First-principles data

* NiZn2Al (space group P4/mmm): DFT-r2SCAN magnetic moment 0.00 μB per atom
* CaFe₁₅As₃₂ (space group C2/m, no. 12): DFT-r2SCAN modulus of elasticity in shear 70 GPa, E-modulus 169 GPa